Calculated properties

polar orthorhombic ZrO2 (space group 29) with cation-site Lu at 6.25% and compensating O vacancies on 1.56% of the O sublattice, (111) film at +2% biaxial strain, one quasi-random Zr30Lu2O63 cell, uniform polarization reversal with the polar and spacer layers swapping roles
functional: LDA
remark: not checked against measurements
switching barrier: 16.6 meV per formula unit
energy of the reversed state relative to the start, with the dopants left in place: 9.3 meV per formula unit
spontaneous polarization (half the charge switched along c): 44.6 μC/cm²

an adlayer of EtCp on Al/Ru-terminated RuAl(110), 1.77 nm² cell
functional: RPBE//rev-vdW-DF2
remark: not checked against measurements
mean formation energy per adsorbate (0.6 per nm², against CH4(g) and H2(g)): 7.62 eV
mean formation energy per adsorbate (1.1 per nm², against CH4(g) and H2(g)): 7.60 eV
mean formation energy per adsorbate (1.7 per nm², against CH4(g) and H2(g)): 7.67 eV
mean formation energy per adsorbate (2.3 per nm², against CH4(g) and H2(g)): 7.90 eV
mean formation energy per adsorbate (2.8 per nm², against CH4(g) and H2(g)): 8.28 eV
mean formation energy per adsorbate (3.9 per nm², against CH4(g) and H2(g)): 8.77 eV

O vacancy with 2 N in place of 2 O beside it near the interface of monoclinic HfO2(001) on amorphous SiO2, 0.2 Å into the monoclinic HfO2 from interface 1
functional: HSE06
remark: one site in one model; the defect moves or rebonds away from this site; includes a wider rearrangement of the stack; this method missed its lab check
transition level above valence band of monoclinic HfO2 (0/-2): 4.78 eV

an NbOI2-type monolayer of TaOBr2, relaxed from a polar start
functional: PBEsol
remark: not checked against measurements; it has no polar well
calculated band gap: 0.87 eV

a free-standing (111) film of 5 cation layers cut from non-polar orthorhombic (Pbcn) Hf0.5Zr0.5O2, indexed on a 4.9 × 5.7 × 5.2 Å cell, Hf and Zr in alternate planes, with 2 × (O replaced by NH) on each face per 48 Å² cell
functional: r2SCAN on r2SCAN+rVV10 geometries
remark: not checked against measurements; it may have no barrier to the lower form; sensitive to the arrangement of H; only metastable
magnitude of the difference between its faces' vacuum levels: 0.13 eV

NH2/NH-terminated β-Si3N4(0001) (6.0 and 6.0 nm⁻², respectively), reaction N-Si(NCO)3* + NH3 → N-Si(NCO)2(NH2)* + HNCO (co-reactant's ligand exchange; following N-H* + Si(NCO)4 → N-Si(NCO)3* + HNCO; the grafted Si is bonded to one NH of the surface), 1.50 nm² cell
functional: rev-vdW-DF2//r2SCAN+rVV10
remark: r2SCAN+rVV10 missed its lab check on barriers; a higher saddle may lie on the way; other bonds change too
overall barrier (largest rise from any state to a later one, desorption included): 0.66 eV

aniline adsorbed on zinc-blende ZnS(110), with one H2S for each top Zn, a third of them split into SH and H, coverage 0.82 per nm², reacted: its N on 1 Zn, H2S came loose from the slab, and in the surface 1 S-Zn bond opened
functional: r2SCAN+rVV10
remark: not checked against measurements; other products may be lower
reactive adsorption energy from the gas (negative if exothermic): -0.82 eV

initially bare TiN(100), then modified (added Cl: 2.8 per nm²), recoil ejection of TiCl from the surface, kick along the outward normal to the group TiCl as a whole, which has 5 Ti-N bonds to the surface and whose Ti lies 2.31 Å below the highest atom, 0.71 nm² cell at 0 K, one trajectory after a recoil of 8.573 eV
functional: r2SCAN molecular dynamics
kinetic energy of the TiCl along the normal (at 162.96 fs): 0.42 eV

monoclinic hafnium(IV) oxide, complex of an Y substitutional on Hf and a Nb substitutional on Hf (YHf–NbHf), charge +1, spin 1/2, about C1 symmetry, nucleus: Nb with 7 O at 1.88 to 2.24 Å, part of the defect, 3.71 Å from the atom with the most spin
functional: r2SCAN on HSE06 geometries
net spin on the atom (in its Voronoi cell): -0.002 electrons

GaN(0001) with three Cl for every four top Ga atoms, ligand transfer Cl* + Hhfac → hfac* + HCl, which hands hfac to a top Ga atom (originally bonded to 3 N and 2 Cl), 1.05 nm² cell
functional: rev-vdW-DF2//r2SCAN+rVV10
remark: r2SCAN+rVV10 missed its lab check on barriers; a higher saddle may lie on the way; a lower path may exist; the polar slab has an unscreened field
activation barrier (from the adsorbed state): 1.65 eV
transition-state energy (relative to the separated reactants): 1.24 eV

atomic I on the (110) facet of RuSi in the CsCl structure, Ru/Si-terminated, precovered with 12.3 O per square nanometre, 0.97 nm² cell
functional: RPBE//rev-vdW-DF2
remark: the same calculation in rev-vdW-DF2 missed its lab check on clean surfaces; the surface itself rearranges; the layer rearranges into a lower form than its reference; the layer has a lower arrangement that the search missed; the search may have missed a lower arrangement of the layer; may include a further rebuilding of the surface
adsorption energy (negative if bound): -1.48 eV
change in adsorption energy from the clean surface (positive if weaker): 0.63 eV

gaseous SbBr, name: antimony monobromide
functional: binary-encounter-Bethe (BEB) theory on G0W0 levels//ωB97X-D3(BJ)
remark: not checked against measurements
electron-impact ionization rate coefficient (Maxwellian electrons, kT = 2 eV): 6.8e-16 m³/s
electron-impact ionization rate coefficient (Maxwellian electrons, kT = 3 eV): 4.3e-15 m³/s
electron-impact ionization rate coefficient (Maxwellian electrons, kT = 5 eV): 2.2e-14 m³/s
electron-impact ionization rate coefficient (Maxwellian electrons, kT = 10 eV): 9.1e-14 m³/s